substitutional N on the Si sublattice with added H, close to the interface of SiO2 on Si(001) (model 3), d_int = 0.8 Å (in a-SiO2, from interface #1)
functional: DFT-r2SCAN
remark: one site in one model; includes a wider rearrangement of the stack; its rebonding leaves an atom further out short of a bond; not checked against measurements
E(products) − E(reactants) for passivation by atom exchange with molecular H2, with εF at silicon midgap: -0.81 eV

B4 ZnO, C on the O site, total spin moment of 3 μB in the +1 charge state and 2 μB in the 0 charge state
functional: HISS
remark: one charge is never the lowest (negative U)
mass-weighted displacement ΔQ between charge states +1 and 0: 3.40 amu^½ Å
largest atomic displacement between the +1 and 0 charge states: 0.19 angstrom

4H-SiC (P63mc), P on Si's site next to interstitial F, 4H polytype, charge +1, spin 1/2, on the quasi-cubic site of Si, about C1 symmetry, nucleus: Si with 4 C at 1.83 to 1.88 Å, 1.83 Å from the atom with the most spin
functional: DFT-HSE06
remark: this charge is never the stable one; the isotropic part lacks core polarization
²⁹Si isotropic hyperfine coupling constant: 32.6 MHz
²⁹Si anisotropic HFCC A_aniso (A∥ = A_iso + 2A_aniso): 0.70 MHz

GaInZnO4 (R3m, no. 160), Ca on the In site
functional: r²SCAN with HSE06 band edges
remark: this method missed its lab check
maximum stable charge state: 1 e

H/Si(001)-(2×1) (fully covered apart from the reacting sites), band of the Ge-Si stretch of SiH3 bonded to Ge (mixed with the motion of the slab's own bonds; one mode per cell) at the reacting site after the step SiH3CH3(g) → SiH3* + CH3* (at the two atoms of one dimer (bare Si and bare Ge)), computational cell 2.4 nm² in area
functional: DFT-PBEsol
remark: not checked against measurements; the product may have lower forms; less sure, as it couples to atoms that were held
per-cell infrared absorption intensity for light polarized normal to the surface: 0.0 km/mol

α-Al2O3, complex of Y on the Al site and C on the O site, charge -1, spin 1/2, about C1 symmetry, nucleus: O with 3 Al at 1.81 to 1.95 Å and 1 Y at 2.12 Å, 4.2 Å from the atom with the most spin
functional: DFT-HSE06
¹⁷O Fermi contact term: -9.95 MHz
¹⁷O anisotropic HFCC A_aniso (A∥ = A_iso + 2A_aniso): -2.75 MHz
nuclear quadrupole coupling constant of ¹⁷O: 3.13 MHz
asymmetry parameter of the electric-field-gradient (EFG) tensor: 0.71
spin density integrated over the atom's Voronoi cell: 0.015 electrons
Ns↑ − Ns↓ in the atom's PAW sphere: 0.001 electrons

ZrHfO4 (Pc, no. 7), complex of an O vacancy and La on the Zr site, -1 charge state, polar o-phase, Hf and Zr ordered on alternate (001) planes, O site with O–Zr = 2.04–2.16 Å (×2) and O–Hf = 2.13 Å (×1)
functional: DFT-r2SCAN
remark: such values missed their lab check, which had only other elements
Zr 3d XPS binding energy shift from the pristine host (initial-state approximation, one atom 2.8 Å away from the defect center): -0.62 eV

HfO2 (Pca21), Ti on Hf's site next to a vacancy of O, charge -2, spin 1, on the O site with 4 Hf at a mean 2.18 Å, about C1 symmetry, nucleus: Ti with 6 O at 2.19 to 2.36 Å, part of the defect and with the most spin
functional: PBEsol on HSE06 geometries
remark: transition-metal guests' couplings missed their lab check; much of the isotropic part may be the PAW potential's error; the electron may be partly the host's own; the orbital term is left out, and may be large
isotropic HFCC of titanium-47: 22.0 MHz

α-cristobalite SiO2(101) slab bearing 4.9 single silanols (≡Si-OH) per square nanometer of surface, band of the O-H stretch of hydrogen-bonded OH bonded to Si (one mode per cell) at the reacting site before the step O-HfCl3* + H2Se → O-HfCl2(SeH)* + HCl (earlier: HfCl4 binds at O-H and loses Cl as HCl), computational cell 1.6 nm² in area
functional: DFT-PBEsol
remark: such values missed their lab check in r2SCAN+rVV10
harmonic frequency: 3441 cm⁻¹

h-BN-like Al0.75Sc0.25N with 6.25% Zr and 2.08% compensating vacancies on the cation sublattice, constrained to be planar, +3% biaxial strain relative to the wurtzite phase's (0001) plane, one Al32Sc12Zr3N48 SQS cell
functional: r²SCAN+rVV10
effective coordination number of Al: 4.2
mean bond length at Al sites: 1.936 angstrom
effective coordination number of Sc: 4.7
mean bond length at Sc sites: 2.093 angstrom
effective coordination number of Zr: 4.7
mean bond length at Zr sites: 2.086 angstrom

W (Im-3m, no. 229), Si impurity on the (110) surface, one Si solute per 8.2 Å of ledge, unreconstructed vicinal (5 4 -1) face with ledges along [1-11] and terraces 11.6 Å across, energy zero taken as Si embedded mid-terrace in the top layer, replacing one W
functional: RPBE on rescaled PBEsol geometries
remark: not checked against measurements
relative energy of the solute on a step-edge W lattice site: -0.39 eV
site energy for substitution of a top-layer W atom at the foot of the step: 1.04 eV
site energy as a step-attached adatom (extra W atom referenced to the bulk): -0.32 eV
relative energy of the adatom-on-terrace configuration (additional W atom taken at the bulk energy per atom): 0.22 eV

TaN (P-62m, no. 189), solute Al atoms, Δμi ≤ 0 and vacancy E_f ≥ 0 as the only bounds on the rich limits, no limits from other compounds
functional: DFT-r2SCAN
remark: this method missed its lab check; may not be converged with the cell's size; this route is in doubt
activation energy for Ta-vacancy-mediated diffusion at equilibrium under Ta-rich conditions, referenced to the most stable site: 6.83 eV
Q (V_Ta mechanism, equilibrium, N-rich, from the most stable site): 4.13 eV